Simulation summary

r2SCAN+rVV10 predicts that a surface Si atom (bonded to 4 Ni and Si, and to F of the adsorbate; 0.1 Å above the adsorbate-free surface's top heavy atom) beside reacted CH2F2 (split into CH2F (on Si) and F (on Si)) on clean NiSi(010) (Pnma setting, b the shortest axis) (coverage 0.89 per nm²) (remark: the thin slab distorts; the surface is metastable, as it has a lower form; other products may be lower) has a shortest bond length Si-Ni of 2.25 Å, a longest bond length Si-Ni of 2.44 Å, a bond length Si-Si of 2.48 Å and a bond length Si-F (to the adsorbate) of 1.61 Å.